First-principles data

## amorphous In-Ga-Zn oxide (In:Ga:Zn = 1:2:1), O atom (bonded to 2 In and 2 Zn; 3.00 Å from the defect) at an O vacancy (charge 0; the missing O was bonded to 3 In and 1 Ga; nearest metals In at 1.3 Å, Ga at 2.0 Å, In at 2.4 Å, In at 2.5 Å and Zn at 3.1 Å)
LAK on r²SCAN geometries results
remark: such values missed their lab check; a learned potential made the glass
electric quadrupole coupling constant C_Q of the O-17 nucleus: -1.83 MHz

## NH$_2$/NH-terminated amorphous Si$_3$N$_4$ (4.3 NH$_2$/nm², 4.3 NH/nm²), reaction N-H* + MoCl5 → N-MoCl4* + HCl at a full inhibitor layer of 2,2,6,6-tetramethyl-3,5-heptanedione (enol) (bound by Hthd + NH2* → C11H19O2* + NH3; 1.7 per nm²), in-plane cell area 1.16 nm²
optB88-vdW//r²SCAN+rVV10 results
remark: not checked against measurements; its edge-sharing tetrahedra may be unusually reactive; one patch of a glass that a learned potential made; the slab has a lower form
reaction energy from the separated reactants to the separated products: 0.96 eV

## β-ZrF$_4$(100) with one extra ZrF$_4$ unit, reaction Zr(C2H5)* + F* + Zn(C2H5)2(g) → Zr(C2H5)2* + ZnF(C2H5)(g) at the added Zr atom (originally bonded to 6 F), 1.54 nm² slab cell
rev-vdW-DF2//r²SCAN+rVV10 results
remark: not checked against measurements
energy of reaction for ligand uptake: 1.02 eV

## anatase titanium dioxide, point defect Ge$_{Ti}$, ground-state configuration in each charge state
HSE06 results
remark: the supercell may bias an open shell's anisotropy; not checked against measurements
P$_{min}$ (q = +1, E$_F$ at VBM), lowest principal value of the elastic dipole tensor P$_{ij}$ (P > 0 for expansion): -3.0 eV
middle eigenvalue of the elastic dipole tensor, charge state +1, E$_F$ at the valence band maximum (positive for lattice expansion): -0.2 eV
highest elastic dipole principal value for the defect with charge +1, Fermi level at the top of the valence band (expansion positive): 0.5 eV

## CH$_3$CH$_2$CH$_2$C/MoSi$_2$(10$\bar{1}$1) (hexagonal phase, Si termination)
optB88-vdW//rev-vdW-DF2 results
remark: the same calculation in rev-vdW-DF2 missed its lab check
formation energy w.r.t. CH$_4$(g) + H$_2$(g): 2.66 eV

## diamond (carbon), point defect Mn$_{i}$, defects of charge +1 at 1 × 10²⁰ cm⁻³, no scattering by free electrons or holes
HSE06 (partly with r²SCAN force constants) + T-matrix and Boltzmann transport results
remark: the same calculation in r2SCAN missed its lab check on dopants that give free carriers; from a small supercell, whose images affect the defect strongly
⟨τ$_{ph}$-def⁻¹⟩ at 4 THz (IFC perturbation only): 12 ns⁻¹
⟨τ$_{ph}$-def⁻¹⟩ at 6 THz (IFC perturbation only): 190 ns⁻¹
⟨τ$_{ph}$-def⁻¹⟩ at 8 THz (IFC perturbation only): 660 ns⁻¹
⟨τ$_{ph}$-def⁻¹⟩ at 12 THz (IFC perturbation only): 270 ns⁻¹
⟨τ$_{ph}$-def⁻¹⟩ at 16 THz (IFC perturbation only): 220 ns⁻¹
⟨τ$_{ph}$-def⁻¹⟩ at 24 THz (IFC perturbation only): 190 ns⁻¹

## Si-O bond-breaking step for hydridosilsesquioxane (cluster model SiH(OSiH$_3$)$_2$-OSiH$_3$) reacting with the HF/H$_3$O⁺ pair in water, 3 extra explicit H2O, [preassociated etchant] = 1 M, associative alternative to the lowest-energy path found
r²SCAN-D4/SMD//B3LYP-D4 results
remark: this method missed its lab check
largest free energy barrier at 25 °C measured from the reactants or any preceding minimum: 75.2 kJ mol⁻¹

## CH3 adsorbed on Mo(110) precovered with 1.7 PhEt per nm², 1.75 nm² cell, PhEt: ethylbenzene
rev-vdW-DF2 results
remark: this method missed its lab check on clean surfaces; the search may have missed a lower arrangement of the layer; the clean surface's cell may differ in width
change in adsorbate binding energy from the clean surface (positive = weakened, negative = strengthened): 0.07 eV

## 2H-WSe2 (P63/mmc), B on Se's site
G0W0@r²SCAN + r²SCAN+rVV10 relaxation energies results
remark: not converged with the cell's size; not checked against measurements
(0/-) CTL above the VBM: 0.30 eV

## clean cobalt (0001) surface, reaction MoO2Cl2 → MoOCl2* + O* at a full inhibitor layer of acetylacetone (enol) (bound by Hacac → C5H7O2* + ½ H2; 2.7 per nm²), in-plane cell area 1.47 nm²
optB88-vdW//r²SCAN+rVV10 results
remark: not checked against measurements; the inhibitors move aside, over an unknown barrier
reaction energy to the adsorbed products, relative to the separated reactants: -0.87 eV

## pristine AlN(10$\bar{1}$0) after adsorption of 9.7 HBr/nm², 0.93 nm² slab cell
r²SCAN+rVV10 results
remark: a rebuilt layer, which a real surface needn't reach
initial-state mean Bader charge of the surface aluminum atoms that go on to bond 1 added Br: 2.43 e
post-modification mean Bader charge of surface Al bound to 1 added Br: 2.48 e
d$_{bb}$(Al–N), mean over intact back bonds, before modification, surface Al bonded to 1 added Br: 1.810 Å
⟨d(Al–N)⟩ of the intact back bonds after modification for surface Al bonded to 1 of the added Br atoms: 1.890 Å

## α-cristobalite SiO2(101) with 4.9 single silanols per nm², band of the antisymmetric C-H stretch of CH2 bonded to C and N (mixed with the symmetric C-H stretch of CH3 bonded to C; the higher in wavenumber of 2 such; one mode per cell) at the reacting site after the step O-H* + Hf(NEtMe)4 → O-Hf(NEtMe)3* + HNEtMe, 1.6 nm² cell
r²SCAN+rVV10 results
remark: not checked against measurements; the product may have lower forms
IR band intensity per simulation cell (electric field along the surface normal): 0.2 km/mol

## amorphous InGaZnO$_4$ (a-InGaZnO$_4$), O atom (bonded to 2 In, 1 Ga and 1 Zn; 2.78 Å from the defect) at an O vacancy holding one H (charge +1; as H on metal; the missing O was bonded to 3 In and 1 Zn; nearest metals Zn at 1.8 Å, In at 2.2 Å, In at 2.3 Å, In at 2.5 Å and Zn at 3.0 Å)
r2SCAN results
remark: not checked against measurements; a learned potential made the glass; without the cell's charged background, about 0.2 eV higher per unit of positive charge; with the core hole its sign may differ
initial-state O 1s binding energy relative to the average for oxygen in the defect-free film: 0.20 eV
initial-state O 1s core-level shift (CLS) from the same atom's binding energy in the pristine structure: 0.13 eV

## gaseous thd, name: the neutral radical of the 2,2,6,6-tetramethyl-3,5-heptanedionato ligand
ωB97M-V without VV10//ωB97X-D3(BJ) results
remark: not checked against measurements
electronic contribution to the mean static polarizability: 20.9 Å3

## acetylacetone (enol) adsorbed on fluorinated wurtzite ZnO(10-10), with 11.9 F per nm², associative (non-dissociative) adsorption at 0.75 nm⁻²
rev-vdW-DF2//r²SCAN+rVV10 results
remark: not checked against measurements; the surface is metastable, as it has a lower form; at best metastable, as a reacted form is lower in r2SCAN+rVV10; a bond of the surface opens
binding energy to the surface (negative if bound): -1.08 eV

## GaAs (gallium arsenide) (#216), Sb solute atom at an Ga lattice site, coherent TB on (111),, rotation twin, charge state 0, relative to the same site in the bulk
r²SCAN (VASP) results
remark: not checked against measurements
relative defect energy ΔE at a hexagonal (h) site 1.2 Å from the fault mid-plane towards the anion-polar face: -0.082 eV
site energy at 2.0 Å from the fault center toward the cation face (cubic stacking): -0.190 eV
site energy E$_{site}$ in cubic (ABC) stacking at a distance of 4.5 Å from the central plane of the fault in the anion-face direction: 0.017 eV
site energy at 5.3 Å from the fault center toward the cation face (cubic stacking): 0.003 eV